Simulation summary

## NiRhAs (nickel rhodium arsenide) in No. 129
the RPA on formation and cohesion (on PBEsol's orbitals) results
RPA formation energy: -0.40 eV per atom

## BiTeBr in No. 156, start: r²SCAN
G₀W₀@r2SCAN results
min. E_g^dir (G0W0, r2SCAN start): 1.95 eV
minimum direct gap minus fundamental gap from G0W0 on top of r2SCAN: 0.02 eV
experimental value: smallest direct gap = 0.59 eV (absorption edge)